First-principles data

We ran r2SCAN+rVV10 on glassy antimony-tellurium-selenium (40 at.% Sb, 24 at.% Te and 36 at.% Se) (remark: a learned potential made the glass) and found that its gravimetric density is 5.499 g/cm³, its Young's modulus (Y) is 18.2 GPa, its CN_avg is 2.59, its bond length (mean) is 2.750 Å and its formation energy relative to the pure elements is -0.112 eV/atom.